YPt6Sn (#123) by r2SCAN → NN Pt–Pt separation 2.83 Å, shortest Pt–Sn bond length 2.83 Å, shortest Y–Pt bond length 2.88 Å
Sc2PaIO8 (#65) by r2SCAN → electron mass parallel to the a-axis 1.0 m_0, electron effective mass along the b axis 1.2 m_0, m_e* along c 1.5 m_0
RbCdCrF6 (#74) by HSE06 → calculated minimum vertical gap between the valence and conduction bands 5.10 eV
CaLaCuAl7 (#99) by r2SCAN → ε′(633 nm) 0.01, imaginary part of the dielectric constant at a wavelength of 633 nm 33
La6SbP3S2 (#12), 121Sb Mössbauer spectrum by r2SCAN+rVV10 → chemical isomer shift of antimony with respect to InSb 0.93 mm/s, Sb quadrupole interaction eQV_zz -0.70 mm/s, electric field gradient (EFG) V_zz at antimony nuclei 1.60 ×10²¹ V/m², η_Q(Sb) 0.95
MgInAlO4 (#91) by r2SCAN → mean net atomic charge of Mg from Bader analysis 1.75 e, mean net atomic charge of In from Bader analysis 1.93 e, mean net atomic charge of Al from Bader analysis 2.58 e, mean net atomic charge of O from Bader analysis -1.56 e
CsPbCdCl5 (C2/c) by r2SCAN+rVV10 → average volume per atom 34 Å³ per atom
C10H6I2 (#9) by r2SCAN+rVV10 → elastic constant C46 2.1 GPa
KMnBr2Cl (#123) by r2SCAN+U+rVV10 → electron density-of-states effective mass 0.34 m_0, N_c at room temperature 4.9e+18 per cm³, spacing of the two lowest conduction bands in the spin channel of the CBM 0.39 eV, hole effective mass 1.5 m_0, hole density-of-states effective mass 6.0 m_0, VB effective density of states at room temperature 3.7e+20 per cm³
EuNiN (P42/mmc) by HSE06 → calculated bandgap energy 0.0 eV
Sr2NiF8 (#12) by r2SCAN+U → conduction-band effective mass 7.50 m_0
NbPd2Pt2 (C2/m) by r2SCAN → small-sphere absorption in water over the 400–700 nm range 7.6 μm²/μm³, small-sphere absorption in water over the 700–1350 nm range 4.0 μm²/μm³
MgMnInO4 (P4122) by r2SCAN+U → ΔE_f -2.2 eV atom⁻¹
Ag3Ga2Sn (#63) by r2SCAN → calculated bandgap energy 0.0 eV
BaIn2HfF8 (#10) by r2SCAN → average volume per atom 19 Å³ per atom
Y3Ga2Si2 (C2/m) by r2SCAN → ε_2^inter(3 eV) 14, ε_2^inter(5 eV) 9.5